With DD-PBE0 on HSE06 geometries, we obtain for a nearest-neighbor Na_Mg–Na_Mg pair in periclase (MgO) (charge -1, spin 1/2, about C2v symmetry, nucleus: Mg with 6 O at 2.03 to 2.12 Å, 2.05 Å from the atom with the most spin, mean of 2 alike) (remark: HSE06, which gave the structure, may spread the hole too far; the isotropic part lacks core polarization) a ²⁵Mg isotropic hyperfine coupling constant of 5.08 MHz and a ²⁵Mg axial hyperfine parameter b (A∥ = a + 2b) of -0.59 MHz.